First-principles data

formula  space group  case  theory  result
(010)-oriented ScGaN2 surface  Pmmn  9.0 Å film  MACE-MPA-0 (machine-learned potential)  surface formation energy 0.89 J/m²
Mg4H7F  Amm2  Ag_Mg center (site 1 of 3), 1 in 8  PET-OMat-S (machine-learned potential)  substitution energy E_sub 3.16 eV
(010)-oriented baddeleyite-type HfO2 surface  -  5.2 Å film  PBEsol  IP 3.89 eV
(11-20)-oriented Hg2SeTe surface  P3m1  6.9 Å film  PBE  conduction band minimum below the vacuum level 4.35 eV